GGA-PBEsol run on 6-atom Au cluster on bare W-terminated WC(0001), adsorbed without reacting with the surface (remark: the same calculation in r2SCAN+rVV10 missed its lab check; a larger cell may hold a lower, longer shape) finished: energy of the heaped or upright form less the flat-lying form = 0.76 eV
RPBE//r²SCAN+rVV10 run on H-covered Si(110) with one adatom bound to each topmost Si, etch step (*Si)(*SiH)2SiH + CF2(g) → (*SiH)2SiH-CF2-*Si (CF2 inserting into the Si-Si back bond), simulation cell of 1.25 nm² (remark: r2SCAN+rVV10 missed its lab check on barriers) finished: activation barrier (from the adsorbed state) = 1.94 eV, transition-state energy (relative to the separated reactants) = 2.03 eV, reverse barrier = 2.31 eV, overall barrier (largest rise from any state to a later one) = 2.03 eV
HSE run on α-quartz SiO₂, complex of germanium on the silicon site and carbon on the oxygen site, charge -1, spin 1/2, about C1 symmetry, nucleus: O with 1 Si at 1.59 Å and 1 Ge at 1.78 Å, 3.01 Å from the atom with the most spin finished: net p spin on the atom (in its PAW sphere) = 0.014 electrons
BEEF-vdW on rescaled rev-vdW-DF2 geometries run on substitutional Sn at a site 3.8 Å below the Ir(100) surface (remark: the same calculation in rev-vdW-DF2 missed its lab check on pure metals; the real surface reconstructs, unlike this one) finished: substitution energy (Sn taken from solid α-Sn, Ir returned to solid Ir) = 0.61 eV
RPBE//r²SCAN+rVV10 run on LaF₃(0001), reaction La* + 3 F* + Hhfac(g) → La vacancy + LaF2(hfac)(g) + HF(g) at a top La atom (originally bonded to 9 F), surface area of 1.33 nm² per cell (remark: r2SCAN+rVV10 missed its lab check on which materials etch) finished: overall reaction energy per atom removed = 2.72 eV
HSE run on wurtzite AlN, complex of a nitrogen monovacancy and zirconium on the aluminum site, minimum-energy configuration at every charge state (remark: not checked against measurements) finished: lowest principal value of the elastic dipole (positive if it expands the crystal) (charge +1, Fermi level at the valence band top) = 3.2 eV, middle principal value of the elastic dipole (positive if it expands the crystal) (charge +1, Fermi level at the valence band top) = 6.4 eV, highest principal value of the elastic dipole (positive if it expands the crystal) (charge +1, Fermi level at the valence band top) = 11.7 eV
ωB97M(2)//PBE0-D3(BJ) run on gas-phase reaction GeCl(OiPr)3 → GeCl(OiPr)2 + OiPr (remark: not checked against measurements) finished: bond dissociation enthalpy at 298 K = 391.1 kJ/mol
r²SCAN run on rutile SnO₂ (space group P4₂/mnm, #136), yttrium on the tin site, minimum-energy configuration at every charge state (remark: not checked against measurements) finished: lowest principal value of the elastic dipole (positive if it expands the crystal) (charge -1, Fermi level at the valence band top) = 8.7 eV, middle principal value of the elastic dipole (positive if it expands the crystal) (charge -1, Fermi level at the valence band top) = 15.8 eV, highest principal value of the elastic dipole (positive if it expands the crystal) (charge -1, Fermi level at the valence band top) = 16.1 eV
PBE0-D3(BJ)//ωB97X-D3(BJ) run on product complex of the gas-phase protolysis Mo(CH2CHCH2)Cp(CO)2 + HCOOH → Mo(CH2CHCH2)(HCOO)(CO)2 + CpH, singlet state (remark: not checked against measurements) finished: enthalpy at 298 K relative to the separated reactants = 58.2 kJ/mol
RPBE run on Σ15 (5-12)[11-2] symmetric tilt grain boundary in bcc Nb (remark: the same calculation in r2SCAN missed its lab check) finished: grain boundary energy = 1.192 J/m²
ωB97M-V//ωB97X-D3(BJ) run on the gas-phase ion-pair formation e⁻ + Al(AsH3) → Al⁻ + AsH3⁺ + e⁻ (remark: not checked against measurements) finished: thermochemical threshold energy at 0 K = 9.55 eV
r²SCAN+rVV10 run on Pca2_1 HfO₂ (011) slab in vacuum (8 cation layers), polar c axis, -1.5% in-plane biaxial strain, 1 OH⁻ on the P+ face and 1 H⁺ on the P− face per 36 Å² (remark: not checked against measurements) finished: change from the bulk in the spacing between cation layers 7 and 8 (counted from the polarization's positive face) = -8.5 %